ωB97M-V/SMD//B3LYP-D4 gives the wet-chemical oxidation by aqueous ClO⁻ of the Si-Si bond of SiH2-Si on a Si(100)-like edge of a 10-atom Si cage cluster passivated with H (stepwise oxidation mechanism, 3 additional explicit waters, etchant concentration 1 mol/L) (remark: this method missed its lab check; only the oxidant's O transfer was searched, and its Cl transfer may be much faster) an effective activation Gibbs energy at 25 °C (maximum rise above the lowest preceding minimum, reactants included) of 61.2 kJ/mol, a log10 k (Eyring, per bond, k in s⁻¹, 25 °C, 1 M etchant) of 2.1 and a log_10 of the second-order transition-state theory rate constant per bond in M⁻¹ s⁻¹ (25 °C, dilute limit) of 2.1.
r2SCAN-D4/SMD//B3LYP-D4 predicts that the aqueous cleavage of the Si-Si bond of SiH-Si at a corner of a ten-atom cage cut from silicon and capped with H, as on a (111) face (a cluster model of silicon) by acid hydrolysis with H3O⁺ (microsolvated with 3 more H2O, 1 mol/L etchant, alternative to the lowest pathway located, D mechanism) (remark: this method missed its lab check; rough, as a constrained structure stands in for a saddle; probably too high, as the hydronium must stay beside the bond) has an effective activation Gibbs energy at 25 °C (maximum rise above the lowest preceding minimum, reactants included) of 203.9 kJ/mol.
ωB97M-V/C-PCM//B3LYP-D4 predicts that the aqueous oxidation of the In-P bond of In(OH)2(H2O)-PH2 (a cluster model of InP) by H2O2 (2 further explicit waters, etchant at 1 mol/L, an alternative to the lowest path found, multistep oxidation) (remark: this method missed its lab check; probably too high, as this functional overestimates saddles with a long O-O bond; the metal has fewer neighbors than in many solids, so may react far more easily than its film; the metal may hold too few waters; ωB97M-V's barriers on metals are below measured ones) has an effective activation Gibbs energy at 25 °C (maximum rise above the lowest preceding minimum, reactants included) of 141.5 kJ/mol.
r2SCAN-D4/SMD//B3LYP-D4 predicts that the aqueous oxidation of the Ge-Si bond of GeH2F-SiH3 (a cluster model of SiGe) by HO2⁻ (3 further explicit waters, etchant at 1 mol/L, multistep oxidation) (remark: this method missed its lab check; counts from a minimum that may not be reached; ωB97M-V's barriers for Ge and SiGe are far above those from measured etch rates) has an overall free-energy barrier ΔG‡ (25 °C, largest climb from the reactants or any earlier minimum, even an off-pathway one) of 39.9 kJ/mol and a log10 k (Eyring, per bond, k in s⁻¹, 25 °C, 1 M etchant) of 5.8.
ωB97M-V/C-PCM//B3LYP-D4 gives the aqueous cleavage of the Si-Si bond of Si(SiH3)F2-SiH3 (a cluster model of silicon) by F⁻ (6 further explicit waters, etchant at 1 mol/L, an alternative to the lowest path found, associative path) (remark: this method missed its lab check) an effective activation Gibbs energy at 25 °C (maximum rise above the lowest preceding minimum, reactants included) of 66.6 kJ/mol.
LC-ωPBE-D3(BJ)/SMD//B3LYP-D4 gives OH⁻-induced Si–N bond scission at the SiF2-NH unit of the silicon nitride model ring SiF2NH(SiH2NH) in water (1 M etchant, 3 more waters treated explicitly, associative channel, distinct from the lowest-lying path found) (remark: this method missed its lab check; ωB97M-V's Si-N barriers are far below those from measured etch rates) an effective activation Gibbs energy at 25 °C (maximum rise above the lowest preceding minimum, reactants included) of 46.9 kJ/mol.
ωB97M-V/C-PCM//B3LYP-D4 predicts that Si-C bond breaking by aqueous F⁻ etchant on SiC or SiCO (both represented by the SiF3-CH2CH2SiH3 cluster) (1 M etchant, 3 more waters treated explicitly, associative channel, distinct from the lowest-lying path found) (remark: this method missed its lab check) has an effective activation Gibbs energy at 25 °C (maximum rise above the lowest preceding minimum, reactants included) of 139.6 kJ/mol.
LC-ωPBE-D3(BJ)/SMD//B3LYP-D4 predicts that the SiF3-Si(SiH3)2GeH3 + H2O2 reaction in water (Si-Si bond oxidation, SiGe cluster model) (stepwise oxidation mechanism, 3 additional explicit waters, etchant concentration 1 mol/L) (remark: this method missed its lab check) has an effective activation Gibbs energy at 25 °C (maximum rise above the lowest preceding minimum, reactants included) of 75.8 kJ/mol and a log10 k (Eyring, per bond, k in s⁻¹, 25 °C, 1 M etchant) of -0.5.
PBE0-D3(BJ)/SMD//B3LYP-D4 gives Si-N bond scission by aqueous H3PO4 in Si(OH)3-NH2 (a model cluster for Si3N4) (no extra explicit waters, [etchant] = 1 mol/L, by an associative mechanism) (remark: this method missed its lab check; ωB97M-V's Si-N barriers are far below those from measured etch rates) an effective activation Gibbs energy at 25 °C (maximum rise above the lowest preceding minimum, reactants included) of 24.3 kJ/mol and a log10 k (Eyring, per bond, k in s⁻¹, 25 °C, 1 M etchant) of 8.5.
ωB97M-V/SMD//B3LYP-D4 predicts that the aqueous oxidation of the Si-C bond of Si(OSiH3)2(OH)-CH3 (a cluster model of a low-k organosilicate) by H2O2 (3 further explicit waters, etchant at 1 mol/L, multistep oxidation) (remark: this method missed its lab check; probably too high, as this functional overestimates saddles with a long O-O bond) has an effective activation Gibbs energy at 25 °C (maximum rise above the lowest preceding minimum, reactants included) of 174.2 kJ/mol, a log10 k (Eyring, per bond, k in s⁻¹, 25 °C, 1 M etchant) of -17.7 and a log_10 of the second-order transition-state theory rate constant per bond in M⁻¹ s⁻¹ (25 °C, dilute limit) of -17.7.
ωB97M-V/SMD//B3LYP-D4 gives the aqueous cleavage of the Si-O bond of SiF-O at a corner of the prism Si6O9, on the edge between its two triangles, whose other corners bear H (a cluster model of SiO2) by acid hydrolysis with H3O⁺ (3 further explicit waters, etchant at 1 mol/L, an alternative to the lowest path found, associative path) (remark: this method missed its lab check; probably too high, as the hydronium must stay beside the bond) an effective activation Gibbs energy at 25 °C (maximum rise above the lowest preceding minimum, reactants included) of 110.6 kJ/mol.
PBE0-D3(BJ)/SMD//B3LYP-D4 gives the aqueous oxidation of the Si-Si bond of SiF3-SiH2BH3⁻ (a cluster model of boron-doped silicon) by peracetic acid (stepwise oxidation mechanism, 3 additional explicit waters, etchant concentration 1 mol/L) (remark: this method missed its lab check) an effective activation Gibbs energy at 25 °C (maximum rise above the lowest preceding minimum, reactants included) of 56.3 kJ/mol and a log10 k (Eyring, per bond, k in s⁻¹, 25 °C, 1 M etchant) of 2.9.
PBE0-D3(BJ)/SMD//B3LYP-D4 gives the aqueous cleavage of the Si-H bond of SiH(CH3)2-H (a cluster model of hydrogen-rich SiC or SiCO) by HF2⁻ (3 further explicit waters, etchant at 1 mol/L, direct path with no adduct) (remark: this method missed its lab check) an effective activation Gibbs energy at 25 °C (maximum rise above the lowest preceding minimum, reactants included) of 89.1 kJ/mol and a log10 k (Eyring, per bond, k in s⁻¹, 25 °C, 1 M etchant) of -2.8.
r2SCAN-D4/SMD//B3LYP-D4 gives Zr–O bond cleavage by HF in the zirconium silicate cluster model Zr(OSiH3)2(OH)-OSiH3 in aqueous solution (3 additional explicit waters, etchant concentration 1 mol/L, via initial coordination of the entering group to the metal) (remark: this method missed its lab check; the metal has fewer neighbors than in many solids, so may react far more easily than its film; the metal may hold too few waters; ωB97M-V's barriers on metals are below measured ones; forms with a further bridge, which can be much lower, were left out) an effective activation Gibbs energy at 25 °C (maximum rise above the lowest preceding minimum, reactants included) of 51.8 kJ/mol and a log10 k (Eyring, per bond, k in s⁻¹, 25 °C, 1 M etchant) of 3.7.
ωB97M-V/C-PCM//B3LYP-D4 predicts that the Ge(OH)F2-SiH3 + CH3C(O)OOH reaction in water (Ge-Si bond oxidation, cluster model of SiGe) (stepwise oxidation mechanism, 3 additional explicit waters, etchant concentration 1 mol/L) (remark: this method missed its lab check; B3LYP-D4 and ωB97M-V disagree, so the saddle may be misplaced; ωB97M-V's barriers for Ge and SiGe are far above those from measured etch rates) has an overall free-energy barrier ΔG‡ (25 °C, largest climb from the reactants or any earlier minimum, even an off-pathway one) of 64.2 kJ/mol and a log10 k (Eyring, per bond, k in s⁻¹, 25 °C, 1 M etchant) of 1.5.
ωB97M-V/SMD//B3LYP-D4 predicts that the aqueous cleavage of the In-O bond of In(OH)2(H2O)-OZn(OH)(H2O)2 (a cluster model of an oxide of In, Ga, Zn or Sn, such as IGZO or ITO) by H3PO4 (3 additional explicit waters, etchant concentration 1 mol/L, via initial coordination of the entering group to the metal) (remark: this method missed its lab check; the metal has fewer neighbors than in many solids, so may react far more easily than its film; the metal may hold too few waters; ωB97M-V's barriers on metals are below measured ones; forms with a further bridge, which can be much lower, were left out) has an overall free-energy barrier ΔG‡ (25 °C, largest climb from the reactants or any earlier minimum, even an off-pathway one) of 35.9 kJ/mol and a log10 k (Eyring, per bond, k in s⁻¹, 25 °C, 1 M etchant) of 6.5.
r2SCAN-D4/SMD//B3LYP-D4 gives aqueous silicon–hydrogen bond oxidation in the Si(SiH3)3–H cluster model of Si with HO2⁻ as the oxidant (1 additional explicit water molecule(s), etchant 1 mol/L, stepwise oxidation) (remark: this method missed its lab check; with so few waters the barrier may be far off) an effective activation Gibbs energy at 25 °C (maximum rise above the lowest preceding minimum, reactants included) of 33.1 kJ/mol and a log10 k (Eyring, per bond, k in s⁻¹, 25 °C, 1 M etchant) of 7.0.
ωB97M-V/SMD//B3LYP-D4 predicts that aqueous-phase scission of the gallium–nitrogen bond in Ga(OH)2(H2O)-NHGa(OH)2(H2O) (a molecular model for GaN) by H2SO4 (with 3 extra waters treated explicitly, 1 mol L⁻¹ preassembled etchant, metal first coordinates the incoming group) (remark: this method missed its lab check; the metal has fewer neighbors than in many solids, so may react far more easily than its film; the metal may hold too few waters; ωB97M-V's barriers on metals are below measured ones; forms with a further bridge, which can be much lower, were left out) has an effective activation Gibbs energy at 25 °C (maximum rise above the lowest preceding minimum, reactants included) of 80.3 kJ/mol and a log10 k (Eyring, per bond, k in s⁻¹, 25 °C, 1 M preassociated etchant) of -1.3.
ωB97M-V/SMD//B3LYP-D4 gives Si-Si scission of Si(OH)3-SiH2BH3⁻ by HF2⁻, aqueous phase, B:Si cluster model (3 added explicit waters, c(etchant) = 1 mol/L, along the associative path) (remark: this method missed its lab check; continuum solvation is poor at so high a charge) an effective activation Gibbs energy at 25 °C (maximum rise above the lowest preceding minimum, reactants included) of 124.8 kJ/mol, a log10 k (Eyring, per bond, k in s⁻¹, 25 °C, 1 M etchant) of -9.1 and a log_10 of the second-order transition-state theory rate constant per bond in M⁻¹ s⁻¹ (25 °C, dilute limit) of -9.1.
r2SCAN-D4/SMD//B3LYP-D4 predicts that the aqueous cleavage of the W-O bond of WO2(OH)-OWO2OH (a cluster model of WO3) by H3PO4 (1 further explicit water, etchant at 1 mol/L, an alternative to the lowest path found, a path on which the metal first binds the new group) (remark: this method missed its lab check; the metal has fewer neighbors than in many solids, so may react far more easily than its film; the metal may hold too few waters; ωB97M-V's barriers on metals are below measured ones; forms with a further bridge, which can be much lower, were left out) has an effective activation Gibbs energy at 25 °C (maximum rise above the lowest preceding minimum, reactants included) of 47.8 kJ/mol.
r2SCAN-D4/SMD//B3LYP-D4 predicts that the aqueous oxidation of the Si-Si bond of Si(OH)-Si at a corner of a ten-atom cage cut from silicon and capped with H, as on a (111) face (a cluster model of silicon) by peracetic acid with HF (3 further explicit waters, etchant at 1 mol/L, its parts already together, an alternative to the lowest path found, one-step oxidation) (remark: this method missed its lab check) has an effective activation Gibbs energy at 25 °C (maximum rise above the lowest preceding minimum, reactants included) of 58.2 kJ/mol.
LC-ωPBE-D3(BJ)/SMD//B3LYP-D4 gives the oxidation of the Si-Si bond in the silicon cluster model SiHF2-SiH3 by aqueous H2O2/NH3 (3 extra explicit H2O, preassociated etchant at 1 mol/L, multistep oxidation) (remark: this method missed its lab check) an effective activation Gibbs energy at 25 °C (maximum rise above the lowest preceding minimum, reactants included) of 49.0 kJ/mol and a log10 k (Eyring, per bond, k in s⁻¹, 25 °C, 1 M preassociated etchant) of 4.2.
ωB97M-V/C-PCM//B3LYP-D4 gives the aqueous cleavage of the Si-O bond of Si(OSiH3)F2-OSiH3 (a cluster model of SiO2) by H3PO4 (1 further explicit water, etchant at 1 mol/L, an alternative to the lowest path found, associative path) (remark: this method missed its lab check) an effective activation Gibbs energy at 25 °C (maximum rise above the lowest preceding minimum, reactants included) of 69.4 kJ/mol.
ωB97M-V/C-PCM//B3LYP-D4 gives aqueous-phase scission of the hafnium–oxygen bond in Hf(OH)3-OHf(OH)3 (a molecular model for HfO2) by HF (3 additional explicit waters, etchant concentration 1 mol L⁻¹, via initial coordination of the entering ligand to the metal, not the lowest route located) (remark: this method missed its lab check; the metal has fewer neighbors than in many solids, so may react far more easily than its film; the metal may hold too few waters; ωB97M-V's barriers on metals are below measured ones; forms with a further bridge, which can be much lower, were left out) an effective activation Gibbs energy at 25 °C (maximum rise above the lowest preceding minimum, reactants included) of 69.4 kJ/mol.